| Compound | Symmetry | Case | Method | Average volume per atom [Å³ per atom] |
|---|---|---|---|---|
| tetragonal ZnHgPbTe3 | I4mm | under an applied pressure of 4 GPa | r²SCAN | 27 |